{"formula": "double perovskite TaLuBa₂O₆", "case": "gap: G0W0", "xc": "the Bethe-Salpeter equation (on r2SCAN's bands)", "Eb^BSE (lowest singlet exciton) [eV]": 0.640, "energy of the first non-dark singlet exciton relative to the lowest singlet [meV]": 122, "singlet–triplet energy gap ΔEST [meV]": 135.3}
{"formula": "ScF3", "sg": "Pm-3m", "case": "gap: G0W0", "xc": "the Bethe-Salpeter equation (on r2SCAN's bands)", "Eb^BSE (lowest singlet exciton) [eV]": 2.832, "energy offset ΔE of the lowest optically bright exciton from the lowest singlet state [meV]": 92, "total oscillator strength of the lowest bright exciton [per nm³]": 13.97, "polarization-maximized oscillator strength of the lowest bright excitonic transition [per nm³]": 14.0, "singlet–triplet energy gap ΔEST [meV]": 140.1}
{"formula": "rhombohedral HgHfB₂O₆", "sg": "R3̄", "xc": "the Bethe-Salpeter equation (on r2SCAN's bands)", "Eb^BSE (lowest singlet exciton) [eV]": 0.940, "singlet–triplet energy gap ΔEST [meV]": 623.0}
{"formula": "triclinic Tl₄Cs₂SbF₉", "sg": "P1", "case": "gap: HSE06", "xc": "the Bethe-Salpeter equation (on r2SCAN's bands)", "Eb^BSE (lowest singlet exciton) [eV]": 0.630, "energy offset ΔE of the lowest optically bright exciton from the lowest singlet state [meV]": 0.000, "singlet–triplet energy gap ΔEST [meV]": 199.4}